First-principles data

At the r²SCAN level, the Co-Rh-Pt-Al compound CoRhPtAl4 [C2/m] shows a heat of formation of -0.80 eV atom⁻¹.

According to r2SCAN+rVV10, MnSbTe [P3m1] has a N(E) within ~0.2 eV of EF of 0.449 states/eV per atom, a mean carrier speed at the Fermi energy of 6.957 10⁵ m/s, a spin polarization ratio near the Fermi energy of -4.52 %, a Voigt–Reuss–Hill shear modulus of 6.78 GPa, a Hill-averaged Young's modulus of 19.02 GPa and an elastic stiffness coefficient c11 of 55.80 GPa.

At the r²SCAN level, a (110) slab of In2PAs [P4/mmm] (5.6 Å thick layer) shows an E_surf of 0.40 J m-2.

According to r²SCAN, a neutral Zr-on-Ni antisite in ZrNiSi [Pnma] (24-atom cell, from the pure elements) has an energy of formation of 2.66 eV.

At the PBEsol+DMFT level, a (010) slab of Mn-Pt-Ni compound MnPt5Ni6 [Cmmm] (11.2 Å thick layer) shows a largest long-lived d-shell local moment in the paramagnetic state of 3.734 μB and an instantaneous d-shell moment (maximum over sites) of 3.867 μB.

At the DFT-LDA level, As substituting for Sn in SnGe2 [I41/amd] (1 in 10) shows a N(E) within ~0.4 eV of EF of 0.163 states/eV per atom.

At the HSE level, chalcocyanite (copper sulphate) (remark: not the ground state; doubtful) shows a calculated width of the largest electronic gap close to EF of 3.457 eV.

According to r2SCAN+SOC, a Pd_{Sc}[0] center in Sc-Pd-Zn compound ScPdZn4 [F-43m] (pure-element reservoirs, 24-atom supercell) has an energy of formation of -0.09 eV.

At the GGA-PBEsol level, a (110) slab of Ta2W2VC5 (tantalum tungsten vanadium carbide) [I4/mmm] (8.7 Å thick layer) shows a work function of 4.07 eV.

According to vdW-DF-C09, a (10-11) slab of Ti-V-W compound Ti2V4W3 [P-3m1] (10.2 Å thick layer) (remark: doubtful) has a work function of 3.12 eV.

According to r2SCAN+rVV10, a Cd_{In} center (site 1 of 2) in In4BSb5 [Cm] (1 of 12 replaced) has a N(E) within ~0.4 eV of EF of 0.179 states/eV per atom.

At the r²SCAN level, a (10-10) slab of Ta-Mo compound TaMo5 [P-3m1] (3.9 Å thick layer) shows a N(E) within ~0.2 eV of EF of 1.023 states/eV per atom.

According to AM05, a Pt_{Si}[0] center in PtGaSi (platinum gallium silicide) [P4/nmm] (24 atoms per supercell) has a N(E) within ~0.4 eV of EF of 0.373 states/eV per atom.

According to HSE, a V_{Cs}[0] center (10-fold site) in Cs3PdH5 (cesium palladium hydride) [P4/mbm] (pure-element reservoirs, 36-atom supercell) (remark: doubtful: it includes the strain energy of another functional's geometry) has an energy of formation of 3.23 eV.

At the BLYP level, a (11-20) slab of MgCd2Zn2Se5 (magnesium cadmium zinc selenide) [R3m] (6.2 Å thick layer) shows a calculated bandgap energy of 1.97 eV.

According to GGA-PBEsol, a Ti_{Ni}[0] center (next to 12 Ni) in Ti-Ni compound TiNi7 [Fm-3m] (32-atom cell, Ti-rich growth conditions) has an energy of formation of -2.71 eV.

According to MACE-MPA-0 (machine-learned potential), a (101) slab of La-Pd-In compound LaPd4In2 [I4/mmm] (8.7 Å thick layer) has an E_surf of 0.88 J m-2.

According to HSE, a Li_{i}[0] center in TaNbW2S8 (tantalum niobium tungsten sulfide) [P3m1] (pure-element reservoirs, 36-atom supercell) (remark: doubtful: it includes the strain energy of another functional's geometry) has an energy of formation of -1.06 eV.

At the GGA-PBEsol level, the Sc-Ni-Pt-Au compound ScNiPt3Au [R3m] shows an atomic volume of 15.7 A^3/atom.

At the SOGGA level, a (100) slab of Nb-W compound NbW2 [Cmmm] (9.5 Å thick layer) shows a work function of 4.24 eV.

According to HSE, YRu2BP [Cmcm] has a N(E) within ~0.4 eV of EF of 0.375 states/eV per atom.

At the GGA-PBEsol level, FePd2SeS [Ima2] shows an atomic volume of 14.5 A^3/atom.

At the r2SCAN+rVV10 level, a Mo_{Nb} center (site 1 of 2) in Nb3Ni5Sb5 (niobium nickel antimonide) [P1] (1 of 6 replaced) shows an energy of substitution of 1.62 eV.

At the HISS level, a V_{Mn}[0] center in a sheet of Ca2MnI6 (calcium manganese iodide) (36 atoms per supercell) shows a CBM depth below vacuum of 7.23 eV.

According to MACE-MPA-0 (machine-learned potential), a V_{Ti}[0] center in Hf2NbTi2C5 (hafnium niobium titanium carbide) [R-3m] (pure-element reservoirs, 40-atom supercell) has an energy of formation of 7.37 eV.

According to r²SCAN, a Vac_{Se}[0] center (next to 2 Ti and 1 V) in a sheet of HfTiVSe6 (hafnium titanium vanadium selenide) (27 atoms per supercell) has a vertical distance between the top and bottom atoms of 3.226 Å, an average nearest-neighbor outward relaxation at the defect site of 0.334 Å and a maximum host-atom displacement Δr_max of 0.392 Å.

According to HSE, a (11-20) slab of CaPtAs (calcium platinum arsenide) [P-6m2] (6.3 Å thick layer) has a work function of 4.14 eV.

According to WC, Nb2VGa3F18 (niobium vanadium gallium fluoride) [P-1] (remark: doubtful: it includes the strain energy of another functional's geometry) has a heat of formation of -2.76 eV atom⁻¹.

According to r²SCAN, a (10-10) slab of Ti6N2O [P-31m] (4.5 Å thick layer) has a calculated bandgap energy of 0.00 eV.

According to HSE, Cd7HgSe8 [P3m1] has a calculated width of the largest electronic gap close to EF of 1.119 eV and a calculated energy gap between occupied and unoccupied states of 1.119 eV.

According to vdW-DF3-opt1, the (11-20) surface of BaIrGa2 [R-3m] (8.6 Å film) has a N(E) within ~0.2 eV of EF of 0.770 states/eV per atom.

At the r²SCAN level, a (11-20) slab of Ru-Co-Ni compound RuCo2Ni [R3m] (7.6 Å thick layer) shows a calculated bandgap energy of 0.00 eV.